- Sc6Au5 (Immm, No. 71): r2SCAN density of electronic states at εF 0.74 per eV per atom
- TiPt9Zn2 (P4/mmm, No. 123): r2SCAN reflectance dip wavelength 400 nm, reflectance at the dip 59 %
- TlBa2RuO6 (C2/m, No. 12): r2SCAN average volume of thallium atoms by Bader partitioning 14.4 Å3, average volume of barium atoms by Bader partitioning 22.2 Å3, average volume of ruthenium atoms by Bader partitioning 9.7 Å3, average volume of oxygen atoms by Bader partitioning 12.8 Å3
- MgSb (Pbca): HSE06 calculated band gap 1.3 eV